Simulation summary

Within GGA-PBE, cubic Hf$_{4}$Co$_{7}$Ge$_{6}$ in Im$\bar{3}$m, no. 229 ((110)-plane biaxial strain: -0.75%) (remark: doubtful) is found to have an average of the two in-plane principal stresses (tension taken as positive) of -2.769 GPa.